Simulation summary

[r2SCAN+rVV10] B5C6N5 (space group P-6m2): density = 2.32 g/cm³, energy above competing phases = 4 meV/atom, cohesive energy = 7.24 eV/atom, states at Fermi level = 0.00 per eV per atom
[r2SCAN meta-GGA] PbHf2O6 (space group P321): volume = 12.8 Å³/atom
[HSE06 hybrid DFT] Ca3Ta4O12F2 (space group R-3m): theoretical least direct gap = 5.37 eV, theoretical band gap with spin-orbit coupling = 5.01 eV
[HSE06 hybrid DFT] Y3Au3Sb4 (space group I-43d): theoretical least direct gap = 1.10 eV, theoretical band gap with spin-orbit coupling = 0.89 eV
[r2SCAN meta-GGA] RbTlIn6Ga4O16 (space group P2/m): magnetic moment = 0.00 μB/atom
[the study of adsorption in HSE06+D4 (starting from r2SCAN's structures)] W3ReSi8 (021) (space group Cmmm): adsorption energy of H by HSE06+D4 = -0.74 eV, adsorption energy of Cl by HSE06+D4 = -1.20 eV, adsorption energy of H less that of Cl by HSE06+D4 = 0.46 eV
[r2SCAN meta-GGA] Ce2ZrO6 (space group C2/c): bulk modulus = 138 GPa
[r2SCANh] K2PdS (space group Cmcm): theoretical least direct gap = 1.27 eV, density = 3.63 g/cm³, energy above competing phases = 25 meV/atom
[r2SCAN meta-GGA] ZrSi (zirconium monosilicide) (space group Pnma): energy of the cheapest swap of two unlike atoms = 5.53 eV
[r2SCAN meta-GGA] Na3CaOF3 (space group Pm-3m): shear modulus = 42 GPa, Young's modulus = 106 GPa
[r2SCAN meta-GGA] Cr3SnC6SbTe2 (space group P3m1) (remark: the magnetic order is undecided): magnetic moment = 0.23 μB/atom
[r2SCAN meta-GGA] CsNaCa6Si2As2 (space group P2/m): formation energy = -0.76 eV/atom